DFT results

## orthorhombic Na4SbCoO5 in Cmcm, No. 63
PBE+U results
lattice constant a: 10.08 Å
lattice constant b: 5.842 Å
lattice constant c: 10.53 Å

## orthorhombic GeSi2O6 in C222, No. 21, -0.5% axial strain in the [100] direction
PBE results
remark: doubtful
hole mass (harmonic mean over directions): 2.988 m_e